DFT results

KLiBe2F6 (C2/c, No. 15) by r2SCAN+rVV10 → calculated minimum direct band gap 8.72 eV
La2ZnSi3O10 (P-1, No. 2) by HSE06 → calculated minimum direct band gap 6.33 eV
KNa2NiSi3 (Cmcm) by r2SCAN+rVV10 → crystallographic density Dx 2.35 g cm⁻³, cohesive energy (E_coh) 3.33 eV per atom, DOS at EF 0.176 per eV per atom
CaCdAsH (P3m1, No. 156) by r2SCAN → crystallographic density Dx 4.69 g cm⁻³, cohesive energy (E_coh) 2.74 eV per atom
TlCu2S2 (I4/mmm, No. 139) by r2SCAN+rVV10, from the optical spectrum → Drude plasma frequency 2.98 eV
Sn2SbTe (P4/mmm, No. 123), wavelength: 633, thickness: 10 by PBEsol → minimum principal-axis plasma energy ħω_p,min 6.19 eV, reflectivity at 633 nm 79 %, localised surface plasmon Q factor (−ε1/ε2) for 633 nm light 0.97, L* colour parameter 92, a* value -1, yellowness (b*) -1
Zr2PNI2 (P21/m, No. 11) by r2SCAN+D4 → effective hole mass mh* along the direction of smallest mass 0.19 m_e, largest principal effective mass of holes 21.52 m_e, VB1–VB2 splitting at the VBM 0.11 eV, electron effective mass averaged in the layer plane 0.31 m_e
CrB-type YGe (Cmcm, No. 63) by isotropic Eliashberg theory in PBEsol → isotropic Migdal–Eliashberg critical temperature 0.0 K
Ba3CaTi4O12 (Cm, No. 8) by r2SCAN → formation energy per atom -3.39 eV per atom
BaIr2B2 (I4/mmm, No. 139) by r2SCAN → net transport spin polarization along the majority-spin direction 0.0 %, ħω_p (minimum over directions) 2.60 eV, largest principal plasma frequency 3.51 eV, ρ × λ 27.5 10⁻¹⁶ Ω m², best-axis resistivity scaling figure of merit ρ0 × λ 23.4 10⁻¹⁶ Ω m², resistivity–mean free path product along the least favorable axis 41.9 10⁻¹⁶ Ω m²
Cs2LiYF6 (Fm-3m, No. 225) by r2SCAN → r2SCAN high-frequency relative permittivity 2.33
ZnMoTeO6 (P21212, No. 18) by r2SCAN+D4 → frequency of the lowest Γ-point optical mode 61 cm⁻¹, maximum zone-center phonon frequency with LO-TO splitting 986 cm⁻¹, smallest eigenvalue of the total (electronic + ionic) static dielectric tensor 7.27